First-principles data

Crystal; Space group; Case; Method; Migration barrier for interstitial H⁺ along the easiest path [eV]
Ga2AlP3; Cc; ion: H, by: interstitial, charge: 1, directions: 1; r2SCAN (on a learned potential's structures, which DFT didn't relax again where its forces were small, with any size correction from that potential's own relaxations); 0.64